(001) Ti2Cs2O5 surface (C2/m) | DFT (r2SCAN) | surface energy 0.24 J/m^2